DFT results

crystal  space group  method  atomic volume [Å3/atom]
BST50  P4mm, no. 99  DFT-r2SCAN  12.4
Na2FeO3  P-1, no. 2  DFT-r2SCAN  10.8
Lu2CuFeO5  Pmn21  DFT-r2SCAN  13.1
Co8Ni12Al3B6  Fm-3m, no. 225  DFT-PBEsol  9.5
ordered NiSb0.5P1.5  Pc, no. 7  DFT-r2SCAN  17.0
Sr3N2Te  P4/mmm, no. 123  DFT-r2SCAN  25.4
Li2SiS3  Cmc21  DFT-r2SCAN  19.6
Lu6B14O21Cl18  P1, no. 1  r²SCAN+rVV10  17.9